* Cd<sub>2</sub>SeTe (space group P-4m2), +2% strain applied along the [100] axis: CHGNet 0.3.0+D3(BJ) (machine-learned potential) frequency of the lowest Γ-point optical mode (negative values denote imaginary frequencies) 12.54 cm^-1
* PbTa7O9 (space group P4/mmm): MACE-MPA-0 (machine-learned potential) frequency of the lowest Γ-point optical mode (negative values denote imaginary frequencies) -64.81 cm^-1
* CoFe<sub>2</sub>Mn<sub>3</sub> (space group Cm): MACE-MPA-0 (machine-learned potential) frequency of the lowest Γ-point optical mode (negative values denote imaginary frequencies) 83.07 cm^-1
* C<sub>4</sub>Cl<sub>3</sub>CoO<sub>4</sub>Ge (space group R3), 1.5 GPa: HSE06+D3(BJ) frequency of the lowest Γ-point optical mode (negative values denote imaginary frequencies) 69.70 cm^-1
* GaBiAg<sub>2</sub>S<sub>4</sub> (space group I-42m): MACE-MPA-0 (machine-learned potential) frequency of the lowest Γ-point optical mode (negative values denote imaginary frequencies) 37.98 cm^-1
* C<sub>6</sub>F<sub>8</sub>O<sub>4</sub> (space group P-1), 3 GPa: r2SCAN+D3(BJ) frequency of the lowest Γ-point optical mode (negative values denote imaginary frequencies) 71.29 cm^-1
* ZnNi<sub>2</sub>Ti (space group P4/mmm): BEEF-vdW frequency of the lowest Γ-point optical mode (negative values denote imaginary frequencies) 154.0 cm^-1
* Al<sub>3</sub>PtCu<sub>2</sub> (space group P4/mmm): DFT (PBEsol) frequency of the lowest Γ-point optical mode (negative values denote imaginary frequencies) 85.52 cm^-1
* Ni<sub>8</sub>AuCoV<sub>2</sub> (space group P-4m2): MACE-MPA-0 (machine-learned potential) frequency of the lowest Γ-point optical mode (negative values denote imaginary frequencies) 29.81 cm^-1
* Ga4B2As5Sb (space group P3m1): BEEF-vdW frequency of the lowest Γ-point optical mode (negative values denote imaginary frequencies) 25.12 cm^-1
* CdHgSTe (space group R3m): Stillinger-Weber (force field) frequency of the lowest Γ-point optical mode (negative values denote imaginary frequencies) 55.77 cm^-1
* CH<sub>3</sub>N<sub>3</sub>O<sub>2</sub>Se (space group P-1), 8 GPa: r2SCAN+D3(BJ) frequency of the lowest Γ-point optical mode (negative values denote imaginary frequencies) 60.35 cm^-1